[ωB97X-D3(BJ)] gaseous Cl2O, name: dichlorine monoxide: ZPE = 0.112 eV
[transition-state theory on r²SCAN+rVV10] bare W(110), reaction [C4H3N]H* + HfCp(NMe2)3 → [C4H3N]Hf(C5H5)(NMe2)2* + HNMe2 (HfCp(NMe2)3 = (cyclopentadienyl)tris(dimethylamido)hafnium) at a full inhibitor layer of pyrrole (bound by pyrrole → C4H4N* + ½ H2; 4.7 per nm²), 1.48 nm² cell, gas at 10 Pa (remark: not checked against measurements; an unconfirmed saddle; with estimated vibrations): log10 of the net rate per site in s⁻¹ at 150 °C, for this reaction in the absence of competing ones = -12.5, log10 of the net rate per site in s⁻¹ at 250 °C, for this reaction in the absence of competing ones = -11.5, log10 of the net rate per site in s⁻¹ at 350 °C, for this reaction in the absence of competing ones = -10.8